| formula | space group | case | theory | remark | result |
|---|---|---|---|---|---|
| La₅Ru₃Al₂ | #199 | r2SCAN structure | LAK + Boltzmann transport with a constant mean free path | the same calculation in r2SCAN missed its lab check | low-field Hall coefficient R0 at T = 295 K -1.91 ×10⁻¹⁰ m³/C |
| hexagonal close-packed Mg | - | r2SCAN structure | r2SCAN + Boltzmann transport with a constant mean free path | this method missed its lab check; a component's sign depends on the scattering that is assumed; the bands' parts of the mean Hall coefficient nearly cancel, so unequal scattering could change even its sign | weak-field ordinary Hall coefficient at 295 K with the magnetic field along the a axis -0.169 ×10⁻¹⁰ m³/C; RH (ordinary, B → 0, B ∥ c, T = 295 K, negative if electron-like) 0.099 ×10⁻¹⁰ m³/C; direction-averaged ordinary low-field Hall coefficient RH at 295 K (negative for electrons) -0.079 ×10⁻¹⁰ m³/C |
| Rh₇B₃ | #186 | r2SCAN structure | LAK + Boltzmann transport with a constant relaxation time | the same calculation in r2SCAN missed its lab check on Hall coefficients for a constant mean free path | weak-field ordinary Hall coefficient at 295 K with the magnetic field along the a axis 0.292 ×10⁻¹⁰ m³/C; RH (ordinary, B → 0, B ∥ c, T = 295 K, negative if electron-like) 7.18 ×10⁻¹⁰ m³/C; direction-averaged ordinary low-field Hall coefficient RH at 295 K (negative for electrons) 2.59 ×10⁻¹⁰ m³/C |
| LuCd₃ | #63 | r2SCAN structure, axes c < a < b | LAK + Boltzmann transport with a constant relaxation time | the same calculation in r2SCAN missed its lab check on Hall coefficients for a constant mean free path; the mean Hall coefficient's sign depends on the scattering that is assumed | weak-field ordinary Hall coefficient at 295 K with the magnetic field along the a axis -1.10 ×10⁻¹⁰ m³/C; ordinary Hall coefficient for B ∥ b and ωcτ ≪ 1 at 295 K (RH < 0 for electrons) -0.423 ×10⁻¹⁰ m³/C; RH (ordinary, B → 0, B ∥ c, T = 295 K, negative if electron-like) -0.267 ×10⁻¹⁰ m³/C; direction-averaged ordinary low-field Hall coefficient RH at 295 K (negative for electrons) -0.595 ×10⁻¹⁰ m³/C |
| Li₄Ba₃Bi₄ | #71 | r2SCAN structure, axes a < b < c | r2SCAN + SOC + Boltzmann transport with a constant relaxation time | the same calculation in r2SCAN missed its lab check on Hall coefficients for a constant mean free path; without dispersion, so weakly bound layers or chains may lie too far apart; so anisotropic that a polycrystal's value can lie far from the mean | weak-field ordinary Hall coefficient at 295 K with the magnetic field along the a axis 27.6 ×10⁻¹⁰ m³/C; ordinary Hall coefficient for B ∥ b and ωcτ ≪ 1 at 295 K (RH < 0 for electrons) 134 ×10⁻¹⁰ m³/C; RH (ordinary, B → 0, B ∥ c, T = 295 K, negative if electron-like) -5.68 ×10⁻¹⁰ m³/C; direction-averaged ordinary low-field Hall coefficient RH at 295 K (negative for electrons) 52.0 ×10⁻¹⁰ m³/C |
| Li2BaSi | Pmmn | r2SCAN structure, axes a < c < b | LAK + Boltzmann transport with a constant relaxation time | the same calculation in r2SCAN missed its lab check on Hall coefficients for a constant mean free path; its Fermi surface is small, so slight doping could change this greatly; the mean Hall coefficient's sign depends on the scattering that is assumed; so anisotropic that a polycrystal's value can lie far from the mean | weak-field ordinary Hall coefficient at 295 K with the magnetic field along the a axis -261 ×10⁻¹⁰ m³/C; ordinary Hall coefficient for B ∥ b and ωcτ ≪ 1 at 295 K (RH < 0 for electrons) -440 ×10⁻¹⁰ m³/C; RH (ordinary, B → 0, B ∥ c, T = 295 K, negative if electron-like) 858 ×10⁻¹⁰ m³/C; direction-averaged ordinary low-field Hall coefficient RH at 295 K (negative for electrons) 52.4 ×10⁻¹⁰ m³/C |
| HgTl | #221 | r2SCAN structure | HSE06 + Boltzmann transport with a constant relaxation time | the same calculation in r2SCAN missed its lab check on Hall coefficients for a constant mean free path | low-field Hall coefficient R0 at T = 295 K -2.24 ×10⁻¹⁰ m³/C |
| Y₃Ni₄B₄C₃ | #139 | r2SCAN structure | r2SCAN + SOC + Boltzmann transport with a constant mean free path | the same calculation in r2SCAN missed its lab check | weak-field ordinary Hall coefficient at 295 K with the magnetic field along the a axis -6.31 ×10⁻¹⁰ m³/C; RH (ordinary, B → 0, B ∥ c, T = 295 K, negative if electron-like) -6.82 ×10⁻¹⁰ m³/C; direction-averaged ordinary low-field Hall coefficient RH at 295 K (negative for electrons) -6.48 ×10⁻¹⁰ m³/C |
| Zr₅Sb₄ | #193 | r2SCAN structure | r2SCAN + SOC + Boltzmann transport with a constant relaxation time | the same calculation in r2SCAN missed its lab check on Hall coefficients for a constant mean free path; the mean Hall coefficient's sign depends on the scattering that is assumed; so anisotropic that a polycrystal's value can lie far from the mean | weak-field ordinary Hall coefficient at 295 K with the magnetic field along the a axis -10.0 ×10⁻¹⁰ m³/C; RH (ordinary, B → 0, B ∥ c, T = 295 K, negative if electron-like) 7.46 ×10⁻¹⁰ m³/C; direction-averaged ordinary low-field Hall coefficient RH at 295 K (negative for electrons) -4.18 ×10⁻¹⁰ m³/C |
| β-TiCu₃ | - | r2SCAN structure, axes a < c < b | HSE06 + Boltzmann transport with a constant mean free path | the same calculation in r2SCAN missed its lab check; the mean Hall coefficient's sign depends on the scattering that is assumed; so anisotropic that a polycrystal's value can lie far from the mean | weak-field ordinary Hall coefficient at 295 K with the magnetic field along the a axis -0.212 ×10⁻¹⁰ m³/C; ordinary Hall coefficient for B ∥ b and ωcτ ≪ 1 at 295 K (RH < 0 for electrons) 0.795 ×10⁻¹⁰ m³/C; RH (ordinary, B → 0, B ∥ c, T = 295 K, negative if electron-like) 1.74 ×10⁻¹⁰ m³/C; direction-averaged ordinary low-field Hall coefficient RH at 295 K (negative for electrons) 0.774 ×10⁻¹⁰ m³/C |
| LiCu₂Ge | #225 | r2SCAN structure | PBEsol + Boltzmann transport with a constant relaxation time | the same calculation in r2SCAN missed its lab check on Hall coefficients for a constant mean free path | low-field Hall coefficient R0 at T = 295 K 1.32 ×10⁻¹⁰ m³/C |
| Zr₅Sb₃Se | #193 | r2SCAN structure | r2SCAN + SOC + Boltzmann transport with a constant relaxation time | the same calculation in r2SCAN missed its lab check on Hall coefficients for a constant mean free path | weak-field ordinary Hall coefficient at 295 K with the magnetic field along the a axis 1.90 ×10⁻¹⁰ m³/C; RH (ordinary, B → 0, B ∥ c, T = 295 K, negative if electron-like) 10.5 ×10⁻¹⁰ m³/C; direction-averaged ordinary low-field Hall coefficient RH at 295 K (negative for electrons) 4.78 ×10⁻¹⁰ m³/C |
| SrPtIn₄ | #63 | r2SCAN structure, axes a < c < b | r2SCAN + Boltzmann transport with a constant mean free path | this method missed its lab check; a component's sign depends on the scattering that is assumed; the bands' parts of the mean Hall coefficient nearly cancel, so unequal scattering could change even its sign | weak-field ordinary Hall coefficient at 295 K with the magnetic field along the a axis -0.732 ×10⁻¹⁰ m³/C; ordinary Hall coefficient for B ∥ b and ωcτ ≪ 1 at 295 K (RH < 0 for electrons) 0.897 ×10⁻¹⁰ m³/C; RH (ordinary, B → 0, B ∥ c, T = 295 K, negative if electron-like) 2.43 ×10⁻¹⁰ m³/C; direction-averaged ordinary low-field Hall coefficient RH at 295 K (negative for electrons) 0.864 ×10⁻¹⁰ m³/C |
| KAu₄In₆ | #187 | r2SCAN structure | PBEsol + Boltzmann transport with a constant relaxation time | the same calculation in r2SCAN missed its lab check on Hall coefficients for a constant mean free path | weak-field ordinary Hall coefficient at 295 K with the magnetic field along the a axis 1.23 ×10⁻¹⁰ m³/C; RH (ordinary, B → 0, B ∥ c, T = 295 K, negative if electron-like) 7.69 ×10⁻¹⁰ m³/C; direction-averaged ordinary low-field Hall coefficient RH at 295 K (negative for electrons) 3.38 ×10⁻¹⁰ m³/C |
| Sr2Pd3P3 | Immm | r2SCAN structure, axes a < b < c | r2SCAN + SOC + Boltzmann transport with a constant relaxation time | the same calculation in r2SCAN missed its lab check on Hall coefficients for a constant mean free path; a component's sign depends on the scattering that is assumed; so anisotropic that a polycrystal's value can lie far from the mean | weak-field ordinary Hall coefficient at 295 K with the magnetic field along the a axis -3.52 ×10⁻¹⁰ m³/C; ordinary Hall coefficient for B ∥ b and ωcτ ≪ 1 at 295 K (RH < 0 for electrons) 6.04 ×10⁻¹⁰ m³/C; RH (ordinary, B → 0, B ∥ c, T = 295 K, negative if electron-like) 0.611 ×10⁻¹⁰ m³/C; direction-averaged ordinary low-field Hall coefficient RH at 295 K (negative for electrons) 1.04 ×10⁻¹⁰ m³/C |
| α-SrSi₂ | - | r2SCAN structure | r2SCAN + Boltzmann transport with a constant relaxation time | this method missed its lab check on Hall coefficients for a constant mean free path; its Fermi surface is small, so slight doping could change this greatly; it has a gap, or nearly one, in some functional, so may be no metal | low-field Hall coefficient R0 at T = 295 K 542 ×10⁻¹⁰ m³/C |
| CaPd₂As₂ | #139 | r2SCAN structure | HSE06 + Boltzmann transport with a constant mean free path | the same calculation in r2SCAN missed its lab check | weak-field ordinary Hall coefficient at 295 K with the magnetic field along the a axis -0.505 ×10⁻¹⁰ m³/C; RH (ordinary, B → 0, B ∥ c, T = 295 K, negative if electron-like) -0.310 ×10⁻¹⁰ m³/C; direction-averaged ordinary low-field Hall coefficient RH at 295 K (negative for electrons) -0.440 ×10⁻¹⁰ m³/C |
| SrIr₂B₂ | #70 | r2SCAN structure, axes a < b < c | r2SCAN + SOC + Boltzmann transport with a constant mean free path | the same calculation in r2SCAN missed its lab check; the mean Hall coefficient's sign depends on the scattering that is assumed; so anisotropic that a polycrystal's value can lie far from the mean | weak-field ordinary Hall coefficient at 295 K with the magnetic field along the a axis 26.5 ×10⁻¹⁰ m³/C; ordinary Hall coefficient for B ∥ b and ωcτ ≪ 1 at 295 K (RH < 0 for electrons) 7.72 ×10⁻¹⁰ m³/C; RH (ordinary, B → 0, B ∥ c, T = 295 K, negative if electron-like) -9.95 ×10⁻¹⁰ m³/C; direction-averaged ordinary low-field Hall coefficient RH at 295 K (negative for electrons) 8.08 ×10⁻¹⁰ m³/C |
| Li3Pb | Fm-3m | r2SCAN structure | r2SCAN + SOC + Boltzmann transport with a constant mean free path | the same calculation in r2SCAN missed its lab check | low-field Hall coefficient R0 at T = 295 K 3.21 ×10⁻¹⁰ m³/C |
| Sc3PbC | Pm-3m | r2SCAN structure | PBEsol + Boltzmann transport with a constant relaxation time | the same calculation in r2SCAN missed its lab check on Hall coefficients for a constant mean free path | low-field Hall coefficient R0 at T = 295 K -4.50 ×10⁻¹⁰ m³/C |
| LiIrIn₂ | #225 | r2SCAN structure | PBEsol + Boltzmann transport with a constant mean free path | the same calculation in r2SCAN missed its lab check | low-field Hall coefficient R0 at T = 295 K 0.699 ×10⁻¹⁰ m³/C |
| Cu₅Sn₂Te₇ | #5 | r2SCAN structure, axes b < c < a | LAK + Boltzmann transport with a constant mean free path | the same calculation in r2SCAN missed its lab check; without dispersion, so weakly bound layers or chains may lie too far apart | direction-averaged ordinary low-field Hall coefficient RH at 295 K (negative for electrons) 16.6 ×10⁻¹⁰ m³/C |
| δ-Ni₃Sb | - | r2SCAN structure, axes a < c < b | HSE06 + Boltzmann transport with a constant relaxation time | the same calculation in r2SCAN missed its lab check on Hall coefficients for a constant mean free path | weak-field ordinary Hall coefficient at 295 K with the magnetic field along the a axis 1.70 ×10⁻¹⁰ m³/C; ordinary Hall coefficient for B ∥ b and ωcτ ≪ 1 at 295 K (RH < 0 for electrons) -0.304 ×10⁻¹⁰ m³/C; RH (ordinary, B → 0, B ∥ c, T = 295 K, negative if electron-like) 0.007 ×10⁻¹⁰ m³/C; direction-averaged ordinary low-field Hall coefficient RH at 295 K (negative for electrons) 0.468 ×10⁻¹⁰ m³/C |
| CaAu₂ | #74 | r2SCAN structure, axes a < b < c | HSE06 + Boltzmann transport with a constant relaxation time | the same calculation in r2SCAN missed its lab check on Hall coefficients for a constant mean free path | weak-field ordinary Hall coefficient at 295 K with the magnetic field along the a axis -4.30 ×10⁻¹⁰ m³/C; ordinary Hall coefficient for B ∥ b and ωcτ ≪ 1 at 295 K (RH < 0 for electrons) -1.44 ×10⁻¹⁰ m³/C; RH (ordinary, B → 0, B ∥ c, T = 295 K, negative if electron-like) -2.29 ×10⁻¹⁰ m³/C; direction-averaged ordinary low-field Hall coefficient RH at 295 K (negative for electrons) -2.67 ×10⁻¹⁰ m³/C |